Computed values

* Zn3AuSc4 (P4/mmm, No. 123): r2SCAN optical absorption per unit volume of a small spherical particle in water between 400 and 700 nm 19 μm²/μm³, optical absorption per unit volume of a small spherical particle in water between 700 and 1350 nm 8.1 μm²/μm³
* Zn2HfSc3 (P4/mmm, No. 123): r2SCAN Sc 3d PDOS at E_F (states/eV/Sc atom) 0.95, Hf 5d PDOS at E_F (states/eV/Hf atom) 1.18, Zn 3d PDOS at E_F (states/eV/Zn atom) 0.014
* AlRu2Y6 (Immm, No. 71): r2SCAN maximum ρλ over the transport axes 41.1 ×10⁻¹⁶ Ω m²
* Bi2LuNaCs2 (Ibam, No. 72): r2SCAN+rVV10 per-atom electron population of the occupied Cs(5p) states 6.0, centre of gravity of the occupied Cs 5p states with respect to the top of the valence band -9.55 eV, per-atom electron population of the occupied Lu(5d) states 1.8, per-atom electron population of the occupied Lu(4f) states 14, centre of gravity of the occupied Lu 4f states with respect to the top of the valence band -5.10 eV, per-atom electron population of the occupied Bi(6s) states 1.7
* ScY3Ca4Te8 (R-3m, No. 166): r2SCAN+rVV10 Ca 3d PDOS at E_F (states/eV/Ca atom) 0.28, Y 4d PDOS at E_F (states/eV/Y atom) 1.03, Sc 3d PDOS at E_F (states/eV/Sc atom) 1.81, Te 5s PDOS at E_F (states/eV/Te atom) 0.004, Te 5p PDOS at E_F (states/eV/Te atom) 0.061
* LaPdZn2Ga (Imm2): r2SCAN Pd quadrupolar coupling constant C_Q (absolute value) 174 MHz, frequency of the uppermost Pd NQR line 50.9 MHz, V_zz at the Ga nucleus 1.07 ×10²¹ V/m², Ga quadrupolar asymmetry parameter η_Q 0.32, Ga quadrupolar coupling constant C_Q (absolute value) 4.41 MHz, frequency of the uppermost Ga NQR line 2.24 MHz
* KLaSiS4 (P21): r2SCAN+rVV10 C46 -1.2 GPa
* GaLaBr4 (C2/m, No. 12): r2SCAN+rVV10 electron effective mass along a 1.1 m₀, m_e* along b 2.1 m₀
* TiIn2NiO6 (R3, No. 146): r2SCAN+U shifted to the HSE06 gap real part of the refractive index at 589 nm with the electric field perpendicular to c 2.23, n_c(589 nm) 2.16
* In2ZnRhBa (P4/mmm, No. 123): r2SCAN In quadrupolar coupling constant C_Q (absolute value) 545 MHz, frequency of the uppermost In NQR line 90.8 MHz
* GdYCu2O2Se2 (P4mm): r2SCAN formation energy from the elements -2.2 eV/atom
* V2GaTe4 (C2/m, No. 12): r2SCAN+rVV10 absolute local spin moment on V including SOC 2.07 Bohr magnetons